PBE+D3(BJ) gives NbWS2Se2 (space group Pm) (1 + 1 superlattice) a DOS near E$_F$ (about ±0.4 eV) of 0.367 states/eV per atom.